DFT results

formula  system  theory  remark  result
freestanding (111)-oriented monoclinic HfO2 (P21/c) thin film with a thickness of 5 cation layers  at +1.5% biaxial strain, bare  r²SCAN+rVV10  not checked against measurements; the k-mesh can miss a band edge  electron affinity (from the bulk band edge, mean of both faces) 2.76 eV
a free-standing (100) film of 6 cation layers cut from polar orthorhombic (Pca21) ZrO2  polar axis c, at +3% biaxial strain, bare  HSE06 on r²SCAN+rVV10 geometries  not checked against measurements; it may have no barrier to the lower form; only metastable; the k-mesh can miss a band edge  electron affinity (from the bulk band edge, face with the higher vacuum level) 3.00 eV; electron affinity (from the bulk band edge, face with the lower vacuum level) 2.86 eV